compound & case & theory & remark & initial-state O 1s binding-energy shift (relative to its element's mean in the defect-free film) [eV] & initial-state O 1s binding-energy shift (relative to the same atom without the defect) [eV] \\
\hline
amorphous In-Ga-O with In:Ga = 1:5 & O atom (bonded to 1 In and 2 Ga; 3.13 Å from the defect) at an O vacancy holding one H (charge -1; as H on metal; the missing O was bonded to 1 In and 2 Ga; nearest metals Ga at 1.3 Å, Ga at 2.0 Å, In at 2.2 Å, Ga at 3.5 Å and Ga at 3.6 Å) & r2SCAN & not checked against measurements; a learned potential made the glass; metals trap two of the electrons, and in HSE06 such forms are almost never as stable as charge +1; without the cell's charged background, about 0.2 eV higher per unit of positive charge; with the core hole its sign may differ & -0.30 & -0.04 \\
amorphous In-Ga-O with In:Ga = 1:1 & O atom (bonded to 2 In and 1 Ga; 2.89 Å from the defect) at an O vacancy with one H 2.1 Å away (charge -1; as H on metal; the missing O was bonded to 3 Ga; the metals nearest to the vacant site are Ga at 1.7 Å, In at 1.7 Å, Ga at 2.7 Å, Ga at 3.3 Å and Ga at 3.4 Å) & r2SCAN & not checked against measurements; a learned potential made the glass; metals trap two of the electrons, and in HSE06 such forms are almost never as stable as charge +1; includes a lasting rearrangement of the glass; without the cell's charged background, about 0.2 eV higher per unit of positive charge; with the core hole its sign may differ & -0.24 & -0.17 \\
amorphous Ga-Zn oxide (Ga:Zn = 2:1) & O atom (bonded to 2 Ga and 1 Zn; 2.43 Å from the defect) at an O vacancy with one H 2.0 Å away (charge -1; as H on metal; the missing O was bonded to 2 Ga and 2 Zn; the metals nearest to the vacant site are Ga at 1.5 Å, Zn at 1.6 Å, Ga at 2.0 Å, Zn at 2.7 Å and Zn at 2.8 Å) & r2SCAN & not checked against measurements; a learned potential made the glass; metals trap two of the electrons; without the cell's charged background, about 0.2 eV higher per unit of positive charge; with the core hole its sign may differ & -0.57 & -0.16 \\
amorphous Ga-Zn-O with Ga:Zn = 5:1 & O atom (bonded to 3 Ga; 2.63 Å from the defect) at an O vacancy (charge 0; the missing O was bonded to 3 Ga; nearest metals Ga at 1.4 Å, Ga at 1.6 Å, Ga at 2.6 Å, Ga at 3.3 Å and Ga at 3.3 Å) & r2SCAN & not checked against measurements; a learned potential made the glass; includes a lasting rearrangement of the glass; with the core hole its sign may differ & 0.15 & 0.17 \\
amorphous In-Zn-O with In:Zn = 5:1 & O atom (bonded to 2 In and 2 Zn; 3.15 Å from the defect) at interstitial H (charge +1; as a hydroxyl; nearest metals Zn at 2.4 Å, In at 2.6 Å, Zn at 2.7 Å, In at 2.7 Å and In at 2.8 Å) & r2SCAN & not checked against measurements; a learned potential made the glass; without the cell's charged background, about 0.2 eV higher per unit of positive charge; with the core hole its sign may differ & -0.07 & 0.26 \\
amorphous In-Ga-O with In:Ga = 3:1 & O atom (bonded to 1 In and 2 Ga; 3.26 Å from the defect) at interstitial H (charge -1; as a hydroxyl; nearest metals In at 2.5 Å, In at 2.5 Å, In at 2.6 Å, In at 2.8 Å and In at 3.2 Å) & r2SCAN & not checked against measurements; a learned potential made the glass; metals trap two of the electrons, and in HSE06 such forms are almost never as stable as charge +1; includes a lasting rearrangement of the glass; without the cell's charged background, about 0.2 eV higher per unit of positive charge; with the core hole its sign may differ & -0.20 & 0.17 \\
amorphous phase of In-Ga-Zn-O with 2:3:1 cation stoichiometry & O atom (bonded to 1 In and 2 Ga; 2.56 Å from the defect) at interstitial H (charge -1; as H on metal; nearest metals Ga at 1.9 Å, In at 1.9 Å, Ga at 3.0 Å, Ga at 3.2 Å and Ga at 3.3 Å) & r2SCAN & not checked against measurements; a learned potential made the glass; usually not the lowest form at this charge; without the cell's charged background, about 0.2 eV higher per unit of positive charge; with the core hole its sign may differ & 0.02 & -0.26 \\
amorphous In-Ga-Zn oxide (In:Ga:Zn = 2:1:3) & O atom (bonded to 2 In and 2 Zn; 2.84 Å from the defect) at an O vacancy holding one H (charge -1; as H on metal; the missing O was bonded to 1 Ga and 3 Zn; nearest metals Ga at 1.8 Å, Zn at 1.9 Å, Zn at 2.5 Å, Zn at 2.9 Å and Zn at 3.3 Å) & r2SCAN & not checked against measurements; a learned potential made the glass; it may ionize in a larger cell; metals trap two of the electrons, and in HSE06 such forms are almost never as stable as charge +1; without the cell's charged background, about 0.2 eV higher per unit of positive charge; with the core hole its sign may differ & -0.25 & 0.00 \\
amorphous Ga2O3 & O atom (bonded to 3 Ga; 2.49 Å from the defect) at an O vacancy (charge +2; the missing O was bonded to 3 Ga; nearest metals Ga at 1.9 Å, Ga at 2.4 Å, Ga at 2.7 Å, Ga at 3.0 Å and Ga at 3.2 Å) & r2SCAN & not checked against measurements; a learned potential made the glass; without the cell's charged background, about 0.2 eV higher per unit of positive charge; with the core hole its sign may differ & 0.30 & 0.17 \\
amorphous Ga-Zn oxide (Ga:Zn = 1:5) & O atom (bonded to 3 Zn; 3.52 Å from the defect) at an O vacancy holding two H (charge +2; as one H on metal and a hydroxyl; the missing O was bonded to 4 Zn; nearest metals Zn at 1.9 Å, Zn at 1.9 Å, Zn at 2.3 Å, Zn at 2.9 Å and Zn at 3.1 Å) & r2SCAN & not checked against measurements; a learned potential made the glass; without the cell's charged background, about 0.2 eV higher per unit of positive charge; with the core hole its sign may differ & -0.12 & 0.36 \\
amorphous Ga-Zn-O with Ga:Zn = 1:1 & O atom (bonded to 4 Zn; 2.62 Å from the defect) at an O vacancy holding one H (charge -1; as H on metal; the missing O was bonded to 1 Ga and 3 Zn; nearest metals Zn at 1.7 Å, Ga at 1.7 Å, Zn at 1.8 Å, Zn at 2.1 Å and Zn at 3.7 Å) & r2SCAN & not checked against measurements; a learned potential made the glass; it may ionize in a larger cell; metals trap two of the electrons; without the cell's charged background, about 0.2 eV higher per unit of positive charge; with the core hole its sign may differ & -0.02 & -0.45 \\
amorphous In-Ga-O with In:Ga = 2:1 & O atom (bonded to 2 In and 2 Ga; 2.85 Å from the defect) at an O vacancy holding two H (charge +2; as one H on metal and a hydroxyl; the missing O was bonded to 2 In and 2 Ga; nearest metals Ga at 1.9 Å, In at 2.2 Å, In at 2.3 Å, Ga at 3.3 Å and Ga at 3.5 Å) & r2SCAN & not checked against measurements; a learned potential made the glass; without the cell's charged background, about 0.2 eV higher per unit of positive charge; with the core hole its sign may differ & 0.41 & 0.02 \\